First-principles data

Within GGA-PBEsol, Ir1 Ru1(11-20) (space group P-6m2, no. 187) (thickness t = 5.4 Å) is found to have a mean NN distance of 2.557 Å, a slab thickness between the outermost nuclei of 3.837 Å and a minimum interatomic distance of 2.547 Å.
Within LDA, an isolated sheet of ordered TiS<sub>0.5</sub>Te<sub>1.5</sub> is found to have a mean NN distance of 2.579 Å, a geometric thickness (center to center of the outermost atoms) of 3.666 Å, a unit-cell edge length a of 6.995 Å and a mean Te–neighbor distance (3 nearest neighbors) of 2.727 Å.
Cu1 Lu1 S2(11-20) (space group P3m1, no. 156) (thickness t = 3.8 Å) was studied in GGA-PBEsol, where its mean NN distance equals 2.295 Å, its slab thickness between the outermost nuclei equals 2.552 Å and its minimum interatomic distance equals 2.218 Å.
Ca1 I1 Sb1 Sr1(110) (space group P4/mmm, no. 123) (thickness t = 9.9 Å) was studied in GGA-PBEsol, where its mean NN distance equals 3.164 Å, its slab thickness between the outermost nuclei equals 6.822 Å and its minimum interatomic distance equals 3.163 Å.
Mg3 Pb2 Se6 Sn1(010) (space group C2/m, no. 12) (thickness t = 12.4 Å) was studied in r²SCAN, where its mean NN distance equals 2.677 Å, its slab thickness between the outermost nuclei equals 10.67 Å and its minimum interatomic distance equals 2.575 Å.
Within GGA-PBEsol, a (001) film of TiC (about 11 Å thick, with Zr for the outermost Ti) is found to have a mean NN distance of 2.140 Å, a geometric thickness (center to center of the outermost atoms) of 8.884 Å and a shortest interatomic distance between a substituted site and the remainder of the film of 2.147 Å.
An isolated sheet of Pt3 S5 Se1 was studied in GGA-PBE, where its mean NN distance equals 2.414 Å, its geometric thickness (center to center of the outermost atoms) equals 2.591 Å, its unit-cell edge length a equals 6.236 Å, its mean Se–neighbor distance (3 nearest neighbors) equals 2.509 Å and its mean S–neighbor distance (3 nearest neighbors) equals 2.405 Å.
A (0001) thin film of Co1 Cu2 (t<sub>film</sub> ≈ 13 Å, surface ∥ parent {111}_cubic, outermost Cu → Ag) was studied in GGA-PBE, where its mean NN distance equals 2.520 Å, its geometric thickness (center to center of the outermost atoms) equals 11.16 Å and its shortest interatomic distance between a substituted site and the remainder of the film equals 2.828 Å.
Pb6 S3 Se2 Te1(100) (space group C2/m, no. 12) (thickness t = 6.4 Å) was studied in GGA-PBEsol, where its mean NN distance equals 2.720 Å, its slab thickness between the outermost nuclei equals 4.660 Å and its minimum interatomic distance equals 2.538 Å.
Within GGA-PBEsol, wurtzite CdTe(10-10) (thickness t = 15.9 Å) is found to have a mean NN distance of 2.779 Å, a slab thickness between the outermost nuclei of 13.79 Å and a minimum interatomic distance of 2.702 Å.
An isolated sheet of ordered Sb<sub>2</sub>S<sub>1.5</sub>Te<sub>1.5</sub> (space group Cm, no. 8) (layer number N = 1) was studied in PBE+D3(BJ), where its mean NN distance equals 2.825 Å, its geometric thickness (center to center of the outermost atoms) equals 7.004 Å, its unit-cell edge length a equals 4.059 Å and its b-axis length equals 7.023 Å.
beta-Ge<sub>3</sub>N<sub>4</sub>(0001) (space group P6<sub>3</sub>/m, no. 176) (thickness t = 7.8 Å) was studied in GGA-PBE, where its mean NN distance equals 1.825 Å, its slab thickness between the outermost nuclei equals 6.946 Å and its minimum interatomic distance equals 1.757 Å.
MnP-type PtSi(100) (thickness t = 8.4 Å) was studied in GGA-PBEsol, where its mean NN distance equals 2.386 Å, its slab thickness between the outermost nuclei equals 7.301 Å and its minimum interatomic distance equals 2.350 Å.
Within PBE+D3(BJ), an isolated sheet of Mn1 S2 (space group P-1, no. 2) (thickness of 2 layers) (remark: doubtful) is found to have a mean NN distance of 2.214 Å, a geometric thickness (center to center of the outermost atoms) of 9.041 Å and an avg. interlayer spacing of 5.809 Å.
Within GGA-PBE, the (100) surface of In2GaSb3 (space group I-4m2) (9.2 Å film) is found to have a mean NN distance of 2.781 Å, a slab thickness between the outermost nuclei of 7.579 Å and a minimum interatomic distance of 2.682 Å.
Within GGA-PBE, the (100) surface of Cd3Hg2SeTe4 (space group I-4m2) (4.6 Å film) is found to have a mean NN distance of 2.741 Å, a slab thickness between the outermost nuclei of 3.041 Å and a minimum interatomic distance of 2.600 Å.
Within GGA-PBEsol, Ag1 Cu1 Se3 Sn1(010) (space group Cm, no. 8) (thickness t = 4.1 Å) is found to have a mean NN distance of 2.398 Å, a slab thickness between the outermost nuclei of 3.132 Å and a minimum interatomic distance of 2.318 Å.
Within r²SCAN, O5 Ta1 V1(010) (space group P2<sub>1</sub>/m, no. 11) (thickness t = 9.3 Å) is found to have a mean NN distance of 1.787 Å, a slab thickness between the outermost nuclei of 8.532 Å and a minimum interatomic distance of 1.597 Å.
Within PBE+D3(BJ), an isolated sheet of Bi1 Sb1 Te3 (space group Cm, no. 8) (thickness of 2 layers) is found to have a mean NN distance of 3.045 Å, a geometric thickness (center to center of the outermost atoms) of 17.72 Å and an avg. interlayer spacing of 10.13 Å.
Within GGA-PBEsol, Cu2 Ge1 Se3(010) (space group Cc, no. 9) (thickness t = 5.9 Å) is found to have a mean NN distance of 2.380 Å, a slab thickness between the outermost nuclei of 4.420 Å and a minimum interatomic distance of 2.364 Å.
Within GGA-PBE, double perovskite Ba<sub>2</sub>CaMoO<sub>6</sub>(110) (thickness t = 12.0 Å) is found to have a mean NN distance of 2.131 Å, a slab thickness between the outermost nuclei of 11.34 Å and a minimum interatomic distance of 1.793 Å.
Within LDA, the (010) surface of GaAl3As3Sb (space group Cm) (10.2 Å film) is found to have a mean NN distance of 2.450 Å, a slab thickness between the outermost nuclei of 9.008 Å and a minimum interatomic distance of 2.393 Å.
An isolated sheet of Hf6 S10 Se1 Te1 was studied in GGA-PBE, where its mean NN distance equals 2.572 Å, its geometric thickness (center to center of the outermost atoms) equals 3.408 Å, its unit-cell edge length a equals 7.385 Å, its b-axis length equals 9.740 Å, its mean Se–neighbor distance (3 nearest neighbors) equals 2.690 Å and its mean Te–neighbor distance (3 nearest neighbors) equals 2.907 Å.
Ir1 Ru1 Si4(11-20) (space group R-3m, no. 166) (thickness t = 3.8 Å) was studied in GGA-PBEsol, where its mean NN distance equals 2.348 Å, its slab thickness between the outermost nuclei equals 2.413 Å and its minimum interatomic distance equals 2.312 Å.